Simulation summary

According to TPSS, CN (#187) has a calculated band gap E_g of 0.0 eV.
According to DFT (LDA), In4GaP4As (#160) (remark: doubtful: the gap is so narrow that the bands may be crossed or inverted) has a calculated band gap E_g of 0.1 eV.
According to DFT-PBEsol, Fe5SbAs3 (#44) (+6.75% shear strain between [001] and [100]) has a calculated band gap E_g of 0.0 eV.
According to DFT-HSE06, AgCa2GaTe4 (#121) has a calculated band gap E_g of 2.1 eV.
At the vdW-DF-cx level, C9H3BCl4F2N2 (#2) (at 1.5 GPa) shows a calculated band gap E_g of 1.4 eV.
According to BLYP, Co2AlSn2 (#164) (+1% biaxial strain in the (10-10) plane) has a calculated band gap E_g of 0.0 eV.
According to DFT-r2SCAN, Ti4In2Sn5Ge (#8) has a calculated band gap E_g of 0.0 eV.
According to DFT-HSE06, PdIn2Br4Cl2 (#139) has a calculated band gap E_g of 0.9 eV.
According to DFT-HSE06, W6Mo3Cr3C7N5 (#1) (+1% biaxial strain in the (001) plane, other dimensions held) has a calculated band gap E_g of 0.0 eV.
According to DFT-PBEsol, LuB2C2 (#127) (on the lattice of YB2C2) has a calculated band gap E_g of 0.0 eV. Experiment gives unstrained LuB2C2 (phase not stated) a band gap of 0 eV (a metal, no gap).
At the DFT-PBEsol level, YPdP (#187) shows a calculated band gap E_g of 0.0 eV.
According to DFT-r2SCAN, molybdenum disulphide (MoS2) (#187) (-1.5% biaxial strain in the (0001) plane) has a calculated band gap E_g of 1.3 eV.